Q: What does OFR2 give for a film, in (100) orientation, of CaZn₂GaSi (~8 Å thick, indexed on the ordered crystal's axes, outermost Ca replaced by La)?
A: The calculated band gap is 0.00 eV.

Task: estimate the HSE06 result for the (100) surface of Cd4SSe2Te [I-42m] (12.2 Å film) (remark: doubtful: the cell's symmetry or starting geometry may have kept it from a lower structure).
Answer: calculated band gap 1.08 eV